r2SCAN meta-GGA run on NiSi (#59) finished: average phonon frequency of the Ni atoms = 199 cm-1, average phonon frequency of the Si atoms = 308 cm-1
r2SCAN+U run on ilmenite CoMnO3 finished: average phonon frequency of the Co atoms = 212 cm-1, average phonon frequency of the Mn atoms = 343 cm-1, average phonon frequency of the O atoms = 478 cm-1
r2SCAN+rVV10 run on Mg2TeS (R3m) finished: average phonon frequency of the Mg atoms = 241 cm-1, average phonon frequency of the Te atoms = 100 cm-1, average phonon frequency of the S atoms = 216 cm-1
r2SCAN meta-GGA run on La3(BO3)S3 (#2) finished: average phonon frequency of the La atoms = 120 cm-1, average phonon frequency of the B atoms = 885 cm-1, average phonon frequency of the O atoms = 456 cm-1, average phonon frequency of the S atoms = 214 cm-1
r2SCAN+rVV10 run on Ca2Sb (#139) finished: average phonon frequency of the Ca atoms = 152 cm-1, average phonon frequency of the Sb atoms = 94 cm-1
r2SCAN+rVV10 run on Cs2CuCl4 (Pnma) finished: average phonon frequency of the Cs atoms = 54 cm-1, average phonon frequency of the Cu atoms = 159 cm-1, average phonon frequency of the Cl atoms = 143 cm-1
r2SCAN+rVV10 run on RbVP2S7 (#5) finished: average phonon frequency of the Rb atoms = 58 cm-1, average phonon frequency of the V atoms = 207 cm-1, average phonon frequency of the P atoms = 399 cm-1, average phonon frequency of the S atoms = 246 cm-1
r2SCAN+U run on CoB2O4 (#15) finished: average phonon frequency of the Co atoms = 200 cm-1, average phonon frequency of the B atoms = 836 cm-1, average phonon frequency of the O atoms = 587 cm-1
r2SCAN meta-GGA run on Ti4GeSi7 (#24) finished: average phonon frequency of the Ti atoms = 275 cm-1, average phonon frequency of the Ge atoms = 176 cm-1, average phonon frequency of the Si atoms = 276 cm-1
r2SCAN+rVV10 run on ottemannite Sn2S3 finished: average phonon frequency of the Sn atoms = 112 cm-1, average phonon frequency of the S atoms = 235 cm-1
r2SCAN+U run on MnF4 (#88) finished: average phonon frequency of the Mn atoms = 367 cm-1, average phonon frequency of the F atoms = 342 cm-1
r2SCAN meta-GGA run on YPdF5 (#2) finished: average phonon frequency of the Y atoms = 190 cm-1, average phonon frequency of the Pd atoms = 183 cm-1, average phonon frequency of the F atoms = 279 cm-1
r2SCAN meta-GGA run on KLa2TaO6 (#12) finished: average phonon frequency of the K atoms = 143 cm-1, average phonon frequency of the La atoms = 141 cm-1, average phonon frequency of the Ta atoms = 188 cm-1, average phonon frequency of the O atoms = 400 cm-1
r2SCAN meta-GGA run on BaRuTeO6 (#149) finished: average phonon frequency of the Ba atoms = 90 cm-1, average phonon frequency of the Ru atoms = 255 cm-1, average phonon frequency of the Te atoms = 238 cm-1, average phonon frequency of the O atoms = 437 cm-1
r2SCAN meta-GGA run on UVSe3 (Pnma) finished: average phonon wavenumber = 141 cm-1, T_D derived from the average phonon frequency = 271 K, largest gap in the vibrational density of states (VDOS) = 12 cm-1, zero-point vibrational energy (ZPVE) = 26.3 meV per atom, specific heat capacity at constant volume c_V (T = 298 K) = 0.227 kJ/(kg K)
r2SCAN+rVV10 run on CuInSe2 (P3m1) finished: average phonon wavenumber = 133 cm-1, T_D derived from the average phonon frequency = 254 K, largest gap in the vibrational density of states (VDOS) = 19 cm-1, zero-point vibrational energy (ZPVE) = 24.7 meV per atom, specific heat capacity at constant volume c_V (T = 298 K) = 0.285 kJ/(kg K) [observed: CuInSe2 (chalcopyrite, I-42d): Debye temperature 218 K]
r2SCAN+rVV10 run on Ag2BeSnSe4 (#121) finished: average phonon wavenumber = 163 cm-1, T_D derived from the average phonon frequency = 313 K, largest gap in the vibrational density of states (VDOS) = 175 cm-1, zero-point vibrational energy (ZPVE) = 30.3 meV per atom, specific heat capacity at constant volume c_V (T = 298 K) = 0.281 kJ/(kg K)
r2SCAN+rVV10 run on CH4CsN3 (Pnma) finished: average phonon frequency of the Cs atoms = 65 cm-1, average phonon frequency of the C atoms = 952 cm-1, average phonon frequency of the N atoms = 574 cm-1, average phonon frequency of the H atoms = 1720 cm-1
r2SCAN meta-GGA run on V2Co2GaSb (I-42d) finished: average phonon frequency of the V atoms = 239 cm-1, average phonon frequency of the Co atoms = 242 cm-1, average phonon frequency of the Ga atoms = 189 cm-1, average phonon frequency of the Sb atoms = 171 cm-1
r2SCAN+U run on MgNi2F6 (#162) finished: average phonon frequency of the Mg atoms = 324 cm-1, average phonon frequency of the Ni atoms = 240 cm-1, average phonon frequency of the F atoms = 319 cm-1
r2SCAN meta-GGA run on TiAuAl (#194) finished: average phonon frequency of the Ti atoms = 195 cm-1, average phonon frequency of the Au atoms = 93 cm-1, average phonon frequency of the Al atoms = 262 cm-1
r2SCAN+U run on tusionite (MnSn(BO3)2) finished: average phonon frequency of the Mn atoms = 184 cm-1, average phonon frequency of the Sn atoms = 208 cm-1, average phonon frequency of the B atoms = 901 cm-1, average phonon frequency of the O atoms = 521 cm-1
r2SCAN meta-GGA run on MgSO4 (#62) finished: average phonon frequency of the Mg atoms = 302 cm-1, average phonon frequency of the S atoms = 700 cm-1, average phonon frequency of the O atoms = 532 cm-1
r2SCAN meta-GGA run on Heusler Pd2MnAl (#225) finished: average phonon frequency of the Pd atoms = 117 cm-1, average phonon frequency of the Mn atoms = 199 cm-1, average phonon frequency of the Al atoms = 243 cm-1